Simulation summary

Within r2SCAN meta-GGA, Ca2Cu3Ge2 (space group C2/m) is found to have a mean net atomic charge of Ca from Bader analysis of 1.35 e, a mean net atomic charge of Cu from Bader analysis of -0.35 e and a mean net atomic charge of Ge from Bader analysis of -0.82 e.
Within r²SCAN+U, γ-CoV₂O₆ (space group P1̄, No. 2) is found to have a mean net atomic charge of Co from Bader analysis of 1.52 e, a mean net atomic charge of V from Bader analysis of 2.32 e and a mean net atomic charge of O from Bader analysis of -1.03 e.
Within r²SCAN+rVV10, As1 La4 Pt1 S2 (space group P2/m, No. 10) is found to have a mean net atomic charge of La from Bader analysis of 1.62 e, a mean net atomic charge of Pt from Bader analysis of -1.75 e, a mean net atomic charge of As from Bader analysis of -1.75 e and a mean net atomic charge of S from Bader analysis of -1.49 e.
RbNaCd3O4 (space group Cm) was studied in r2SCAN meta-GGA, where its mean net atomic charge of Rb from Bader analysis equals 0.83 e, its mean net atomic charge of Na from Bader analysis equals 0.85 e, its mean net atomic charge of Cd from Bader analysis equals 1.14 e and its mean net atomic charge of O from Bader analysis equals -1.27 e.
Hg1 Rb1 Sb1 (space group P6₃/mmc, No. 194) was studied in r²SCAN+rVV10, where its mean net atomic charge of Rb from Bader analysis equals 0.77 e, its mean net atomic charge of Hg from Bader analysis equals -0.29 e and its mean net atomic charge of Sb from Bader analysis equals -0.48 e.
Ag2 Al1 Li2 (space group C2/m, No. 12) was studied in r2SCAN meta-GGA, where its mean net atomic charge of Li from Bader analysis equals 0.85 e, its mean net atomic charge of Ag from Bader analysis equals -1.17 e and its mean net atomic charge of Al from Bader analysis equals 0.65 e.
Within r²SCAN+rVV10, Ca1 K8 Po6 (space group I4̄2m, No. 121) is found to have a mean net atomic charge of K from Bader analysis of 0.76 e, a mean net atomic charge of Ca from Bader analysis of 1.43 e and a mean net atomic charge of Po from Bader analysis of -1.26 e.
Within r2SCAN meta-GGA, Hf2MnB2 (space group P4/mbm) is found to have a mean net atomic charge of Hf from Bader analysis of 1.61 e, a mean net atomic charge of Mn from Bader analysis of -0.33 e and a mean net atomic charge of B from Bader analysis of -1.44 e.